{"compound": "AlEuLiF6", "space_group": "P-31c", "method": "r2SCAN meta-GGA", "remark": "the magnetic order is undecided", "net magnetic moment [μB per atom]": 0.78}
{"compound": "zeta-Ta4C3", "space_group": "R-3m", "method": "GGA-PBE", "net magnetic moment [μB per atom]": 0.00}
{"compound": "ReRuP", "space_group": "Pnma", "method": "r2SCAN meta-GGA", "net magnetic moment [μB per atom]": 0.00}
{"compound": "NaPbO(OH)", "space_group": "P4/nmm", "method": "r²SCAN+rVV10", "net magnetic moment [μB per atom]": 0.00}
{"compound": "WCS", "space_group": "Pmmn", "method": "r²SCAN+rVV10", "net magnetic moment [μB per atom]": 0.00}
{"compound": "RuTiO4", "space_group": "Cmmm", "method": "r2SCAN meta-GGA", "net magnetic moment [μB per atom]": 0.00}
{"compound": "Fe2Gd2SrO7", "space_group": "I4/mmm", "method": "r²SCAN+U", "net magnetic moment [μB per atom]": 0.00}
{"compound": "BiCaTlF6", "space_group": "P-6", "method": "HSE06 hybrid DFT", "net magnetic moment [μB per atom]": 0.00}
{"compound": "Be2Co3Hf", "space_group": "P6/mmm", "method": "r2SCAN meta-GGA", "remark": "the magnetic order is undecided", "net magnetic moment [μB per atom]": 0.00}
{"compound": "1T-ZrTe2", "space_group": "P-3m1", "method": "r²SCAN+rVV10", "net magnetic moment [μB per atom]": 0.00}
{"compound": "AgLi2F6", "space_group": "C2/m", "method": "HSE06 hybrid DFT", "net magnetic moment [μB per atom]": 0.00}
{"compound": "LiH3F9P", "space_group": "R3", "method": "r2SCAN meta-GGA", "net magnetic moment [μB per atom]": 0.00}
{"compound": "CsPH2", "space_group": "P21/m", "method": "r2SCAN meta-GGA", "net magnetic moment [μB per atom]": 0.00}
{"compound": "RhBaO3", "space_group": "Pm-3m", "method": "GGA-PBEsol", "net magnetic moment [μB per atom]": 0.24}
{"compound": "BeMgSe2", "space_group": "I-42d", "method": "r2SCAN meta-GGA", "net magnetic moment [μB per atom]": 0.00}
{"compound": "K2TlCl3", "space_group": "Cmmm", "method": "r²SCAN+rVV10", "net magnetic moment [μB per atom]": 0.00}
{"compound": "Ti3Mn3O8", "space_group": "P2/c", "method": "r²SCAN+U", "net magnetic moment [μB per atom]": 0.21}
{"compound": "Th2Os", "space_group": "I4/mcm", "method": "r2SCAN meta-GGA", "net magnetic moment [μB per atom]": 0.00}
{"compound": "Ni2La2CsSe2", "space_group": "R-3m", "method": "r²SCAN+rVV10", "net magnetic moment [μB per atom]": 0.00}
{"compound": "LiMoO2", "space_group": "C2/m", "method": "r2SCAN meta-GGA", "net magnetic moment [μB per atom]": 0.00}
{"compound": "LiCs2AsO4", "space_group": "Cmc21", "method": "r2SCAN meta-GGA", "net magnetic moment [μB per atom]": 0.00}
{"compound": "V2B2O5", "space_group": "P21", "method": "r²SCAN+U", "net magnetic moment [μB per atom]": 0.00}
{"compound": "Th2ICl7", "space_group": "C2", "method": "r²SCAN+rVV10", "net magnetic moment [μB per atom]": 0.00}
{"compound": "Ac3SbTe3", "space_group": "R3c", "method": "r²SCAN+rVV10", "net magnetic moment [μB per atom]": 0.00}
{"compound": "PtZnPb", "space_group": "Pnma", "method": "r2SCAN meta-GGA", "net magnetic moment [μB per atom]": 0.00}
{"compound": "Pb2TeO5", "space_group": "C2/c", "method": "GGA-PBE", "net magnetic moment [μB per atom]": 0.00}
{"compound": "KPb2Cl5", "space_group": "Cmmm", "method": "r²SCAN+rVV10", "net magnetic moment [μB per atom]": 0.00}
{"compound": "TaNaSe2", "space_group": "P-6m2", "method": "r2SCAN meta-GGA", "net magnetic moment [μB per atom]": 0.00}
{"compound": "Fe2MnGa", "space_group": "R-3m", "method": "r2SCAN meta-GGA", "remark": "the magnetic order is undecided", "net magnetic moment [μB per atom]": 2.08}
{"compound": "Cd3Zr5", "space_group": "P63/mcm", "method": "GGA-PBE", "net magnetic moment [μB per atom]": 0.00}
{"compound": "PON", "space_group": "Fmm2", "method": "r²SCAN+rVV10", "net magnetic moment [μB per atom]": 0.00}
{"compound": "CrCsTe2", "space_group": "R-3m", "method": "GGA-PBE", "net magnetic moment [μB per atom]": 0.00}